compound, space group, case, functional, remark, classical electron capture barrier for charge state 0 [eV]
ordered Ge0.25Si0.75, #115, "Ge-site Ni, ordered phase of the alloy", DD-RSH-CAM, may be too deep; this method missed its lab check on levels, 0.17
molybdenite (MoS2), #194, P interstitial, HSE, a lower state may be missing; this method missed its lab check on levels, 3.34